{"formula": "ordered In0.25Ga0.75P0.25Sb0.75(010) surface", "sg": "P1", "case": "film thickness 10.7 Å", "xc": "hybrid DFT (HSE06)", "computed direct gap E_g,dir [eV]": 1.204}
{"formula": "Ta9Ni2S6", "sg": "P-62m", "case": "Se on the S site (SeS) (4-fold site), x_Se = 8.33%", "xc": "DFT (r2SCAN)", "mean density of states in a window of roughly ±0.4 eV centred on E_F [states/eV per atom]": 0.436}
{"formula": "Ba2In2Bi2P(010) surface", "sg": "C2/m", "case": "film thickness 6.5 Å", "xc": "HISS", "E_vac − E_F [eV]": 3.8}
{"formula": "ordered Hg0.6Zn0.4Te", "sg": "F222", "xc": "hybrid DFT (HSE06)", "computed maximum gap around the Fermi energy [eV]": 0.653, "computed electronic gap between occupied and empty levels [eV]": 0.653}
{"formula": "CaMoSiO5", "sg": "C2/c", "case": "neutral O vacancy (site 2 of 3), 32-atom cell", "xc": "hybrid DFT (HSE06)", "computed electronic gap between occupied and empty levels [eV]": 1.021, "total spin magnetic moment of the cell [Bohr magnetons]": 8, "highest spin moment of any atom [Bohr magnetons]": 1.215}
{"formula": "CaCu2Zn2(100) surface", "sg": "I4/mmm", "case": "film thickness 6.2 Å", "xc": "hybrid DFT (HSE06)", "remark": "doubtful: it includes the strain energy of another functional's geometry", "specific surface energy [J m-2]": 0.9}
{"formula": "UNi3Pt2", "sg": "Imm2", "xc": "WC", "mean density of states in a window of roughly ±0.4 eV centred on E_F [states/eV per atom]": 1.290}
{"formula": "Al3P2As", "sg": "P2_1", "case": "Sn on the P site (SnP) (site 2 of 2), 1 of 16 replaced", "xc": "DFT (r2SCAN)", "remark": "doubtful", "energy of substitution [eV]": 3.2}
{"formula": "ScZrZn2(110) surface", "sg": "Fm-3m", "case": "film thickness 9.3 Å", "xc": "DFT (PBEsol)", "specific surface energy [J m-2]": 1.6}
{"formula": "Ti4Ru5Si", "sg": "P4/mmm", "case": "neutral Si-on-Ru antisite (SiRu) (site 3 of 3), supercell of 40 atoms", "xc": "rVV10", "mean density of states in a window of roughly ±0.4 eV centred on E_F [states/eV per atom]": 0.399}
{"formula": "SrCa3SiGe", "sg": "Pm", "xc": "DFT (PBEsol)", "formation energy per atom [eV/atom]": -0.5}
{"formula": "Al2TeSe4", "sg": "I4/m", "xc": "GW (G₀W₀@r2SCAN)", "computed maximum gap around the Fermi energy [eV]": 2.514, "computed electronic gap between occupied and empty levels [eV]": 2.514}
{"formula": "LaYIr2P2O2", "sg": "P4mm", "case": "S on the P site (SP) (site 1 of 2), 1 of 8 replaced", "xc": "PET-MAD-S 1.6 (machine-learned potential)", "energy of substitution [eV]": 0.9}
{"formula": "delta′-Ti2N", "case": "Nb on the Ti site (NbTi), 1 of 20 replaced", "xc": "DFT (r2SCAN)", "energy of substitution [eV]": 0.8}
{"formula": "RbMgCrF6", "sg": "P312", "case": "(11-20) surface, 5.2 Å film", "xc": "PBEsol+U", "magnetic moment [Bohr magnetons per atom]": 0.3}
{"formula": "BaCaZn", "sg": "C2/m", "case": "(110) surface, 8.5 Å film", "xc": "DFT (r2SCAN)", "mean density of states in a window of roughly ±0.2 eV centred on E_F [states/eV per atom]": 0.905}